Computed values

Within r²SCAN50, Sr2ZrPbO6 (P21/c) (remark: doubtful: it includes the strain energy of another functional's geometry) is found to have a formation energy referenced to the Pnma phases of SrZrO3 and SrPbO3 of -5.526 meV per atom.